- zinc-blende GaP, Nb_Ga center, charge +1, spin 1/2, about D2d symmetry, nucleus: P with 4 Ga at 2.35 to 2.37 Å, 5.94 Å from the atom with the most spin, mean of 4 alike: r2SCAN on HSE06 geometries (remark: the isotropic part lacks core polarization) ³¹P isotropic hyperfine interaction a_iso -1.85 MHz, ³¹P dipolar HFC A_dip (A∥ = A_iso + 2A_dip) -0.82 MHz